First-principles data

compound & space group & case & theory & remark & result \\
\hline
SrS2 & C2/c & - & DFT-r2SCAN & - & highest zone-centre vibration of the computed cell 461.7 cm⁻¹ \\
orthorhombic ordered Cs$_{0.5}$Rb$_{0.5}$K$_{0.5}$Na$_{0.5}$S & Pmm2 & - & r2SCAN+D3(BJ) & - & highest zone-centre vibration of the computed cell 224.8 cm⁻¹ \\
triclinic RbScGeBr$_{3}$Cl$_{3}$ & P1 & - & r2SCAN+D3(BJ) & - & highest zone-centre vibration of the computed cell 304.7 cm⁻¹; energy of mixing from RbScGeCl6 and RbScGeBr6 in the P312 structure -2.770 meV/atom \\
cubic Pd$_{2}$ZnAl & Fm$\bar{3}$m & - & MACE-MPA-0 (machine-learned potential) & - & highest zone-centre vibration of the computed cell 261.6 cm⁻¹ \\
In2AlPTe3 & Cm & - & DFT (LDA) & doubtful: differences from other cells or methods may come from unequal k-meshes, smearings or other settings & highest zone-centre vibration of the computed cell 370.3 cm⁻¹ \\
Na3TaO4 & C2/m & - & r2SCAN+D3(BJ)-ATM & - & highest zone-centre vibration of the computed cell 727.0 cm⁻¹ \\
CaYAu2Li2 & Cm & - & PET-MAD-S 1.6 (machine-learned potential) & - & highest zone-centre vibration of the computed cell 381.9 cm⁻¹; energy of mixing from CaAuLi and YAuLi in the Imm2 structure -5.875 meV/atom \\
SnGeSi6 & Pm & - & PET-MAD-S 1.6 (machine-learned potential) & - & highest zone-centre vibration of the computed cell 497.1 cm⁻¹; energy of mixing from SnSi3 and GeSi3 in the P2/m structure 2.419 meV/atom \\
cubic TiCu$_{3}$ & Pm$\bar{3}$m & - & EAM (force field) & - & highest zone-centre vibration of the computed cell 304.9 cm⁻¹ \\
MgHgSe2 & P-4m2 & - & DFT-PBEsol & - & highest zone-centre vibration of the computed cell 281.4 cm⁻¹; energy of mixing from MgSe and HgSe in the F-43m structure 12.91 meV/atom \\
InSb & - & - & DFT-r2SCAN & - & highest zone-centre vibration of the computed cell 172.4 cm⁻¹ \\
tetragonal BeS & P4$_{2}$/mnm & - & DFT-HSE06 & - & highest zone-centre vibration of the computed cell 633.0 cm⁻¹ \\
monoclinic Cs$_{2}$Mg$_{2}$CuAgSe$_{4}$ & C2/m & - & WC & - & highest zone-centre vibration of the computed cell 352.2 cm⁻¹ \\
orthorhombic Ag$_{2}$TiSTe$_{2}$ & Cmc2$_{1}$ & - & DFT-r2SCAN & doubtful: a reported test of magnetic order or of stability may not show what is said of it & highest zone-centre vibration of the computed cell 396.8 cm⁻¹ \\
NaSr2AcTe2Se2 & P2/m & - & DFT-r2SCAN & - & highest zone-centre vibration of the computed cell 174.5 cm⁻¹; energy of mixing from NaSr2AcTe4 and NaSr2AcSe4 in the P2/m structure 10.02 meV/atom \\
tetragonal Fe$_{2}$NiZnC & P4/mmm & - & PET-OMat-S (machine-learned potential) & - & highest zone-centre vibration of the computed cell 756.5 cm⁻¹; energy of mixing from Fe3ZnC and Ni3ZnC in the Pm-3m structure 4.550 meV/atom \\
triclinic ordered Si$_{0.5}$Sn$_{0.375}$Ge$_{0.125}$ & P1 & - & GFN1-xTB (tight binding) & - & highest zone-centre vibration of the computed cell 500.9 cm⁻¹; energy of mixing from SiGe and SiSn in the C2/c structure -89.23 meV/atom \\
monoclinic CaFeOS & P2$_{1}$ & biaxially strained by -2.4% in the (100) plane & DFT-PBEsol & - & highest zone-centre vibration of the computed cell 603.1 cm⁻¹; largest spin moment on one atom 2.720 μB; energy relative to the unstrained cell 8.419 meV/atom; mean in-plane stress, positive in tension -3.446 GPa \\
orthorhombic MgNiO$_{2}$ & Pmmm & uniaxial strain ∥ [001]: -4.5% & PET-OMat-S (machine-learned potential) & - & highest zone-centre vibration of the computed cell 603.3 cm⁻¹; energy relative to the unstrained cell 17.41 meV/atom; uniaxial stress, positive in tension -14.29 GPa \\
monoclinic ordered K$_{0.5}$Li$_{0.5}$BeP & C2/m & - & DFT-HSE06 & - & highest zone-centre vibration of the computed cell 660.1 cm⁻¹ \\
InSbTeSSe & Pm & - & PET-OMat-S+D3(BJ) (machine-learned potential) & - & highest zone-centre vibration of the computed cell 272.6 cm⁻¹ \\
monoclinic AgCoSe$_{2}$ & C2/m & - & DFT-r2SCAN & - & highest zone-centre vibration of the computed cell 313.9 cm⁻¹ \\
orthorhombic ordered Cs$_{0.5}$Rb$_{0.5}$Na$_{2}$CuS$_{2}$ & Cmmm & - & PET-OMat-S (machine-learned potential) & - & highest zone-centre vibration of the computed cell 419.1 cm⁻¹ \\
BaAg2SiSe3S & Cm & - & PET-OMat-S+D3(BJ) (machine-learned potential) & - & highest zone-centre vibration of the computed cell 489.3 cm⁻¹; energy of mixing from BaAg2SiSe4 and BaAg2SiS4 in the I-42m structure 3.686 meV/atom \\